First-principles data

According to DD-RSH-CAM, Mg5CaSe6 (No. 12) has a theoretical energy band gap of 3.43 eV.